According to r²SCAN, Mg at the Σ19 (116)[1-10] symmetric tilt grain boundary in bcc Mo (1.63 solute atoms per nm²) (remark: this method missed its lab check) has a min. E_seg, E(most stable segregation site) − E(most stable site in bulk Mo) of -0.99 eV.

At the RPBE level, H diffusion along the coincidence interface of Mo(001) with TiN(001) (matched at 8:9 surface cells, rotated by 45°, TiN strained by -0.7% and -0.7%) (remark: the same calculation in r2SCAN missed its lab check; an idealized interface) shows a ΔE_seg (reference: most stable solute site in bulk Mo, negative = segregation favored) of -0.71 eV.

At the GGA-PBEsol level, C diffusion along the coincidence interface of Mo(110) with N-terminated wurtzite AlN(000-1) (matched at 6:5 surface cells, rotated by 19.5°, AlN strained by 1.4% and -0.6%) (remark: the same calculation in r2SCAN missed its lab check; an idealized interface; some host atoms leave their sites in the lowest form) shows a ΔE_seg (reference: most stable solute site in bulk Mo, negative = segregation favored) of -1.05 eV.